Calculated properties

dissociation of adsorbed AlClI into adsorbed AlCl and I on the Al/Ni-terminated NiAl(110) surface | harmonic transition-state theory on optB88-vdW//rev-vdW-DF2 (remark: the same calculation in rev-vdW-DF2 missed its lab check on barriers) | log₁₀ of the forward rate constant kf (s⁻¹) at 200 °C 9.3 | log₁₀ of the forward rate constant kf (s⁻¹) at 300 °C 9.9 | log₁₀ of the forward rate constant kf (s⁻¹) at 400 °C 10.4 | log10 of the backward rate constant in site⁻¹ s⁻¹ at 300 °C and unit coverages 9.3
polar orthorhombic (Pca2_1) Hf0.5Zr0.5O2, Gd on 12.5% of cation sites, Ce on 6.25% of cation sites, compensating O vacancies on 3.12% of O sites, fully relaxed Hf13Zr13Gd4Ce2O62 supercell, one special quasi-random structure | HSE06 (remark: not checked against measurements; the polar phase is strongly distorted; a more distorted form of the stress-free polar phase is lower) | average ion-clamped dielectric constant ε∞ 4.51
amorphous indium gallium zinc oxide with an atomic ratio of In:Ga:Zn = 5:1:6, In atom (bonded to 6 O at 2.13 to 2.23 Å), undefected host, quenched structure no. 2 | LAK on r2SCAN geometries (remark: such values missed their lab check, which had only other elements; a learned potential made the glass) | quadrupole coupling constant C_Q of ¹¹⁵In -99 MHz
interstitial H near the interface of HfO2/SiO2 on Si0.75Ge0.25(001) strained to Si, 0.6 Å into the amorphous SiO2 from interface 4, the lower (001) face of Si0.75Ge0.25 against SiO2, bonded to 2 Si at charge +1, bonded to 1 Si at charge -1 | TASK (remark: one site in one model; one charge is only metastable; a lower state of another sort isn't counted; its depth differs with its charge; the same calculation in HSE06 missed its lab check) | ε(+1/0) − E_VBM, Si0.75Ge0.25 -0.47 eV
amorphous GaZnO_x (Ga/Zn = 1/1), O atom (bonded to 2 Ga and 1 Zn; to 2 Ga and 2 Zn without the defect; 3.58 Å from the defect) at interstitial H (charge -1; as a hydroxyl; nearest metals Ga at 2.4 Å, Zn at 2.4 Å, Zn at 2.7 Å, Zn at 3.1 Å and Zn at 3.2 Å) | r2SCAN (remark: not checked against measurements; a learned potential made the glass; metals trap two of the electrons, and in HSE06 such forms are almost never as stable as charge +1; includes a lasting rearrangement of the glass; without the cell's charged background, about 0.2 eV higher per unit of positive charge; with the core hole its sign may differ) | initial-state ΔBE(O 1s) vs. the O mean in the defect-free film -0.37 eV | defect-induced initial-state shift in the O 1s binding energy of the same atom 0.05 eV
am-Ga2O3, H atom (neighbours Ga at 1.63 Å (which has 4 O), Ga at 1.95 Å (4 O); nearest O at 2.38 and 2.40 Å) at an O vacancy holding two H (charge +2; as one H on metal and a hydroxyl; the missing O was bonded to 3 Ga; nearest metals Ga at 1.8 Å, Ga at 1.9 Å, Ga at 2.2 Å, Ga at 2.8 Å and Ga at 2.9 Å) | LAK on r2SCAN geometries (remark: such values missed their lab check, which had only other elements; a learned potential made the glass) | ²H quadrupole coupling constant C_Q 0.060 MHz | quadrupole asymmetry parameter η 0.54
gaseous SrBr2, name: strontium dibromide | CCSD(T)//ωB97X-D3(BJ) (remark: not checked against measurements) | vertical ionization potential 9.86 eV | adiabatic ionisation potential (AIP) 8.87 eV | vertical electron affinity 1.03 eV | EA (adiabatic) 1.21 eV | anion vertical detachment energy 1.34 eV
amorphous indium gallium zinc oxide with an atomic ratio of In:Ga:Zn = 2:2:1, O atom (of a hydroxyl; neighbours Ga at 1.92 Å (which has 5 O), Zn at 2.00 Å (4 O); H at 0.995 Å; 1.0 Å from the defect) at interstitial H (charge +1; as a hydroxyl; nearest metals Ga at 2.3 Å, Zn at 2.5 Å, Zn at 2.9 Å, In at 3.0 Å and In at 3.1 Å), broadened by 1 eV, energy scale aligned to the experimental peak of ZnO | r2SCAN with a full core hole (remark: not checked against measurements; a learned potential made the glass) | O K-edge XAS peak cross-section (1st of 2 peaks) 1.19 Mb | absolute height of the 2nd of 2 peaks in the oxygen K-edge absorption spectrum 1.42 Mb
Cl/c-TaN(100) (cubic phase) with 1.3 Cl atoms nm⁻² adsorbed on the originally clean surface, reaction HCl(g) → Cl(surface) + 1/2 H2(g), simulation cell with a 0.77 nm² cross-section parallel to the surface | r2SCAN+rVV10 (remark: not checked against measurements; the starting surface has a lower form) | avg. reaction energy, zero to current coverage -2.20 eV
low-density a-InGaZnO4 (ρ = 4.75 g/cm³), O atom (neighbours Zn at 1.94 Å (which has 4 O), In at 2.04 Å (5 O), In at 2.20 Å (3 O); 3.68 Å from the defect) at an O vacancy holding one H (charge -1; as H on metal; the missing O was bonded to 2 In and 1 Ga; nearest metals Ga at 1.7 Å, In at 1.9 Å, Ga at 3.3 Å, Zn at 3.6 Å and In at 3.7 Å) | HSE06 on r2SCAN geometries (remark: such values missed their lab check; a learned potential made the glass; it may ionize in a larger cell; metals trap two of the electrons, and in HSE06 such forms are almost never as stable as charge +1; the sign means little, as η is near 1) | nuclear quadrupole coupling constant C_Q of ¹⁷O -5.94 MHz | quadrupole asymmetry parameter η 0.95
oxygen vacancy in TiN(001)/m-ZrO2(010)/TiN(001) stack with 5.5 extra O atoms per nm², in monoclinic ZrO2, 9.7 Å from the outermost electrode layer at interface 1, site with 4 Zr nearest neighbours, areal density 9.2×10¹³ cm⁻² | LAK (remark: one site in one model) | equilibrium defect charge state at the electrode's Fermi level 1 e | Bader charge transfer from defect to electrode, in electrons gained by the electrode 0.37
w-aluminum nitride, Se_{N} defect, defects of charge -1 at 1 × 10²⁰ cm⁻³, no scattering by free electrons or holes | r2SCAN + T-matrix and Boltzmann transport (remark: this method missed its lab check on dopants that give free carriers; the defect's scattering is probably a little low) | mode-averaged phonon-defect scattering rate at ν = 2 THz 1.7 ns⁻¹ | mode-averaged phonon-defect scattering rate at ν = 3 THz 16 ns⁻¹ | mode-averaged phonon-defect scattering rate at ν = 4 THz 200 ns⁻¹ | mode-averaged phonon-defect scattering rate at ν = 6 THz 150 ns⁻¹ | mode-averaged phonon-defect scattering rate at ν = 8 THz 180 ns⁻¹ | mode-averaged phonon-defect scattering rate at ν = 12 THz 190 ns⁻¹
gaseous triaz, name: the neutral radical of the 1,3-diisopropyltriazenido ligand | ωB97M-V//ωB97X-D3(BJ) | nitrogen 2p content of the orbital vacated by vertical electron removal 82 % | nitrogen 2s content of the orbital vacated by vertical electron removal 6 % | hydrogen 1s content of the orbital vacated by vertical electron removal 4 % | hole-orbital RMS radius (vertical ionisation) 1.6 angstrom
indium arsenide (F-43m), (111) intrinsic stacking fault, 2% in-plane biaxial tension (strain) | PBEsol on r2SCAN geometries | electron potential-energy step across the fault, towards the cation face 0.035 eV
loss of one Br atom from adsorbed MoOBr2 to the Mo(110) surface, leaving MoOBr* and Br* | rev-vdW-DF2 | Mo–Br distance in the transition state, breaking bond 3.47 angstrom | imaginary frequency of the transition state (magnitude, rigid slab) 46 cm⁻¹ | q_ads(TS), net Bader charge -1.60 e | ZPVE correction to the forward barrier height 0.00 eV
neutral loss of C2H4 on electron ionization of gaseous LaCl3(C2H4) (products: LaCl3⁺ + C2H4 + 2 e⁻) | CCSD(T)//ωB97X-D3(BJ) (remark: not checked against measurements) | thermochemical threshold Eth(0 K) 10.87 eV
wz-AlN:Sr,Zr with 4.17% Sr and 4.17% Zr as percentages of all cation sites, fully relaxed Al44Sr2Zr2N48 supercell, one special quasi-random structure | HSE06 | static dielectric constant perpendicular to c at fixed strain 8.45 | ε33^S (static) 11.01
diamond-cubic Ge (Fd-3m), C on Ge's site next to N on Ge's site, at the measured lattice, charge -3, atom: C with 1 N at 1.24 Å and 2 Ge at 2.05 to 2.10 Å, part of the defect | r2SCAN | ground-state q_Bader(C) 0.34 e
N–Ta pair (neutral atoms, isolated), classical trajectories on the repulsive branch of the lowest potential curve found, at the stated c.m. energy | scalar-relativistic CCSD(T) (remark: not checked against measurements) | transport cross section at 100 eV 2.63 Å²
pentatitanium trisilicide (P63/mcm), diffusion of interstitial Mo | RPBE on r2SCAN geometries (remark: not checked against measurements; a lower, disordered structure isn't counted; a lower path may be missing) | migration energy along [001] 0.60 eV | transition-state solution energy of Mo, highest saddle, vs. elemental bulk Mo 3.15 eV | diffusion barrier between interstitial sites, excluding paths that rest on a host atom's site 0.37 eV
an isolated pair of neutral Sr and Mo atoms, lowest electronic state found, spin-unrestricted | scalar-relativistic Hartree-Fock (remark: unlike r2SCAN's) | number of unpaired electrons (nα − nβ) at r = 2 Å 4 | number of unpaired electrons (nα − nβ) at r = 2.2 Å 6 | number of unpaired electrons (nα − nβ) at r = 2.4 Å 6 | number of unpaired electrons (nα − nβ) at r = 2.6 Å 6
ZnO (wurtzite), Mg content 16.7% of cation sites, (0001) film, -2% biaxial strain, one Zn40Mg8O48 SQS | r2SCAN (remark: not checked against measurements) | kt² 5.6 %
(101)-oriented α-cristobalite SiO2 with a single-silanol surface concentration of 4.9 × 10¹⁴ cm⁻², N atom (in C6H19HfInN3O2; bonded to 2 C and Hf; one of 2 alike) of the adsorbed product of the step In-O-H* + Hf(NMe2)4 → In-O-Hf(NMe2)3* + HNMe2 (earlier: InMe3 binds at O-H and loses Me as CH4, then H2O replaces the grafted group's Me with OH, releasing CH4 (twice)), coverage 0.61 × 10¹⁴ cm⁻² | HSE06 ΔSCF on r2SCAN+rVV10 geometries (remark: its lab check passed, but had no case like this; the product may have lower forms) | N 1s XPS binding energy referred to the vacuum level of the surface before adsorption and calibrated to a single measured peak 403.74 eV
bare Cu(111), reaction HfCp(NMe2)3 → C11H22HfN3* + H* (by C-H scission; HfCp(NMe2)3 = (cyclopentadienyl)tris(dimethylamido)hafnium) at a full inhibitor layer of 2,2,6,6-tetramethyl-3,5-heptanedione (enol) (bound by Hthd → C11H19O2* + ½ H2; 1.3 per nm²), 1.48 nm² cell | r2SCAN+rVV10 (remark: the inhibitors move aside, over an unknown barrier) | transition-state C–H distance (reacting atoms) 1.90 angstrom | transition-state H–Cu distance (reacting atoms) 1.82 angstrom | transition-state C–Cu distance (reacting atoms) 3.53 angstrom
gas-phase dissociative ionization e⁻ + Si(OMe)2 → Si(OMe)⁺ + OCH3 + 2 e⁻ | B2GP-PLYP-D3(BJ)//ωB97X-D3(BJ) (remark: not checked against measurements) | thermochemical threshold Eth(0 K) 10.92 eV
amorphous indium gallium zinc oxide with an atomic ratio of In:Ga:Zn = 1:3:6, O atom (bonded to 1 Ga and 2 Zn; 2.64 Å from the defect) at interstitial H (charge +1; as a hydroxyl; nearest metals Zn at 2.4 Å, Zn at 2.5 Å, Zn at 2.7 Å, Ga at 2.9 Å and In at 2.9 Å) | r2SCAN (remark: not checked against measurements; a learned potential made the glass; without the cell's charged background, about 0.2 eV higher per unit of positive charge; with the core hole its sign may differ) | initial-state ΔBE(O 1s) vs. the O mean in the defect-free film -0.39 eV | defect-induced initial-state shift in the O 1s binding energy of the same atom 0.03 eV
gas-phase reaction InMe2(NHEt) → InMe2(NH2) + C2H4 | ωB97M(2)//PBE0-D3(BJ) (remark: not checked against measurements) | heat of reaction at 298 K (ΔH, negative if exothermic) 65.5 kJ/mol
cobalt disilicide (Fm-3m), Mn_{i} defect | PBEsol on r2SCAN geometries (remark: not checked against measurements) | dissolution energy of Mn, referenced to bulk Mn -0.75 eV
amorphous InGaO_x (In/Ga = 1/1), O atom (bonded to 1 In and 3 Ga at 1.90 to 2.16 Å), undefected host, quenched structure no. 3 | LAK on r2SCAN geometries (remark: such values missed their lab check; a learned potential made the glass) | nuclear quadrupole coupling constant C_Q of ¹⁷O 1.98 MHz
polar Pca2₁ phase of ZrO2 with 6.25 cat.% Pb and compensating vacancies on 3.12% of O sites, fully relaxed, one Zr30Pb2O62 SQS, uniform shift-across (SA) switching path through Pbcm, O passing through the cation planes | r2SCAN+rVV10 | transition-state cell volume normalized per cation site 33.48 Å3 | theoretical energy band gap (at the transition state) 3.20 eV
m-hafnium oxide, C_{O} defect, charge -1, spin 1/2, on the O site with 4 Hf at a mean 2.20 Å, about C1 symmetry, nucleus: O with 4 Hf at 2.13 to 2.27 Å, 2.66 Å from the atom with the most spin | HSE06 (remark: this charge is never the stable one) | isotropic ¹⁷O HFCC -8.05 MHz | anisotropic ¹⁷O hyperfine coupling constant b (A∥ = a + 2b) -4.31 MHz | ¹⁷O nuclear quadrupole coupling e²Qq/h -0.73 MHz | η 0.53 | net unpaired spin inside the atomic Voronoi polyhedron 0.025 electrons | net s-electron spin within the atom's projector augmented-wave sphere 0.001 electrons
amorphous InGaO_x (In/Ga = 1/5), O atom (bonded to 1 In and 2 Ga; 3.17 Å from the defect) at interstitial H (charge +1; as a hydroxyl; nearest metals Ga at 2.5 Å, Ga at 2.5 Å, Ga at 2.7 Å, Ga at 2.8 Å and Ga at 3.1 Å) | r2SCAN (remark: such values missed their lab check; a learned potential made the glass) | nuclear quadrupole coupling constant C_Q of ¹⁷O 5.55 MHz | quadrupole asymmetry parameter η 0.69